Compound & Space group & Method & Result \\
\hline
Ni2PtTe6 & C2/m & r2SCAN+rVV10 & electron occupation of the 5p subshell per tellurium atom 4.2; EF-referenced center of mass of the occupied Te 5p partial DOS -3.71 eV \\
Li4FePtO6 & C2 & r2SCAN+U & electron occupation of the 3d subshell per iron atom 5.6; EF-referenced center of mass of the occupied Fe 3d partial DOS -6.13 eV; electron occupation of the 5d subshell per platinum atom 7.5; EF-referenced center of mass of the occupied Pt 5d partial DOS -4.25 eV; electron occupation of the 2p subshell per oxygen atom 5.1; EF-referenced center of mass of the occupied O 2p partial DOS -3.24 eV \\
B2HfRu5Zr2 & P4/mbm & DFT (r2SCAN) & electron occupation of the 5d subshell per hafnium atom 2.9; EF-referenced center of mass of the occupied Hf 5d partial DOS -2.40 eV; electron occupation of the 4d subshell per zirconium atom 2.8; EF-referenced center of mass of the occupied Zr 4d partial DOS -2.43 eV; electron occupation of the 4d subshell per ruthenium atom 7.3; EF-referenced center of mass of the occupied Ru 4d partial DOS -2.47 eV \\
Rb3Mg2Cl7 & I4/mmm & r2SCAN+rVV10 & electron occupation of the 4p subshell per rubidium atom 6.0; mean energy of the filled rubidium 4p states measured from the valence band edge -8.48 eV; electron occupation of the 3p subshell per chlorine atom 5.8; mean energy of the filled chlorine 3p states measured from the valence band edge -1.25 eV \\